Computed values

one S atom on an unsupported h-BN monolayer with a 21.8° misorientation tilt boundary of five- and seven-membered rings bearing B–B bonds, from-above landing site, relaxed defect with distinguishable upper and lower sides by r²SCAN+rVV10 (remark: bonds of the sheet break open) => height above the sheet's mid-plane 1.94 Å, Bader charge of S -1.23 e, magnetic moment in the PAW sphere of S 0.00 μB, shortest distance from the guest S to the sheet's B 1.84 Å, largest displacement of an atom of the sheet 0.60 Å, net spin moment 0.00 μB
one Ga atom on a free-standing 1H-WSe$_2$ sheet with an O impurity on one Se site of the upper surface, relaxed adsorption geometry, approach from above by r²SCAN+rVV10 (remark: this method missed its lab check) => height above the sheet's mid-plane 3.01 Å
Cd/1T-HfSe$_2$ monolayer with one upper-face Se monovacancy (one Cd atom, no substrate), relaxed adsorption configuration, approached from below by r²SCAN+rVV10 (remark: this method missed its lab check) => height above the sheet's mid-plane -4.36 Å
one V atom on a free-standing 1H-MoSe$_2$ sheet with an O impurity on one Se site of the upper surface, at the saddle point for penetration through the sheet by r²SCAN+rVV10 => height above the sheet's mid-plane -0.92 Å, Bader charge of V 1.08 e, Hirshfeld moment of V 0.79 μB, net spin moment 1 μB, shortest V-O distance 2.03 Å, shortest V-Mo distance 2.05 Å
system of one Ar atom and an unsupported 1H-MoSe$_2$ monolayer with one vacant Se site in its upper face, in its physisorption well on the way out below by r²SCAN+rVV10 => height above the sheet's mid-plane -4.99 Å, lateral distance from the defect's centre 1.99 Å, Bader charge of Ar -0.01 e, shortest distance from the guest Ar to the sheet's Se 3.85 Å, largest displacement of an atom of the sheet 0.00 Å, net spin moment 0.00 μB
one Ca atom on unsupported 1T-PtSe$_2$ monolayer with one missing Pt atom, relaxed adsorption geometry, approach from above by r²SCAN+rVV10 (remark: this method missed its lab check; the atom pulls one of the sheet's from its place) => height above the sheet's mid-plane 0.15 Å